First-principles data

compound, symmetry, theory, result
FeNi2Pt9, P4/mmm, r2SCAN with spin–orbit coupling, MAE density -1.37 MJ/m³; magneto-crystalline anisotropy energy E_MCA -0.49 meV per magnetic atom; net spin magnetization 0.56 T
Sc8AgGa2, C2/m, r²SCAN, nearest-neighbour bond length d(Sc–Ga) 2.79 Å; nearest-neighbour bond length d(Sc–Ag) 2.83 Å